| compound | space group | system | method | remark | formation enthalpy [eV] |
|---|---|---|---|---|---|
| Zn6S3Se2Te | Cm, no. 8 | neutral zinc vacancy defect (v(Zn)) (next to 1 S, 1 Se and 2 Te), 36-atom cell, from the pure elements | PET-MAD-S 1.6 (machine-learned potential) | - | 2.4 |
| Zn4SSe3 | P-43m, no. 215 | neutral zinc interstitial (Zn(i)), 32-atom cell, from the pure elements | BLYP | doubtful: it includes the strain energy of another functional's geometry | 3.7 |
| Sn2Ge2Si3 | Cm, no. 8 | neutral tin vacancy defect (v(Sn)) (next to 3 Ge and 1 Sn), 42-atom cell, from the pure elements | r²SCAN+rVV10 | doubtful: it includes the strain energy of another functional's geometry | 2.1 |
| Hg2ZnSTe2 | Cm, no. 8 | neutral mercury-on-tellurium antisite defect (Hg(Te)) (site 3 of 4), 36-atom cell, from the pure elements | DFT-HSE06 | doubtful: it includes the strain energy of another functional's geometry | 1.6 |
| MgCd2ZnTe4 | Pmm2 | neutral Mg vacancy, 32-atom cell, from the pure elements | vdW-DF2 | doubtful: it includes the strain energy of another functional's geometry | 2.8 |
| Sn3Ge7Si6 | Cm | neutral Sn vacancy (site 2 of 3), 32-atom cell, from the pure elements | optB88-vdW | doubtful: it includes the strain energy of another functional's geometry | 1.0 |
| In9GaSn2 | P4/mmm, no. 123 | neutral gallium interstitial (Ga(i)), 24-atom cell, from the pure elements | vdW-DF-cx | doubtful: it includes the strain energy of another functional's geometry | 0.6 |
| ScHf3Zn8 | P3m1, no. 156 | neutral scandium-on-hafnium antisite defect (Sc(Hf)) (next to 3 Hf, 1 Sc and 12 Zn), 36-atom cell, from the pure elements | SevenNet-l3i5 (machine-learned potential) | - | -0.4 |
| YC2 | C2/m, no. 12 | neutral carbon vacancy defect (v(C)) (next to 1 C), 24-atom cell, Y-rich | DFT-HSE06 | doubtful: it includes the strain energy of another functional's geometry | 0.5 |
| RhPO5 | C2/c, no. 15 | neutral phosphorus interstitial (P(i)), 28-atom cell, from the pure elements | vdW-DF-cx | doubtful: it includes the strain energy of another functional's geometry | -2.6 |
| Hf2NbAl | P4/mmm, no. 123 | neutral niobium-on-aluminum antisite defect (Nb(Al)), 32-atom cell, from the pure elements | rev-vdW-DF2 | doubtful: it includes the strain energy of another functional's geometry | 1.6 |
| TaNb7AsP7 | P2, no. 3 | neutral niobium vacancy defect (v(Nb)) (site 3 of 5), 32-atom cell, from the pure elements | DFT-PBEsol | - | 4.6 |
| TaRu5 | C2/c, no. 15 | neutral ruthenium-on-tantalum antisite defect (Ru(Ta)), 36-atom cell, Ru-rich | r²SCAN+SOC | doubtful: it includes the strain energy of another functional's geometry | 0.4 |
| InAl3P2As2 | Pm, no. 6 | neutral aluminum vacancy defect (v(Al)) (site 2 of 3), 32-atom cell, from the pure elements | DFT-HSE06 | doubtful: it includes the strain energy of another functional's geometry | 4.4 |
| Sn3Ge2SiN8 | R3m | neutral N vacancy (site 4 of 4), 56-atom cell, from the pure elements | DFT-HSE06 | doubtful: it includes the strain energy of another functional's geometry | 2.0 |
| YHf2Rh3 | P4/mmm | neutral Rh-on-Hf antisite, 24-atom cell, from the pure elements | optB88-vdW | doubtful: it includes the strain energy of another functional's geometry | 1.6 |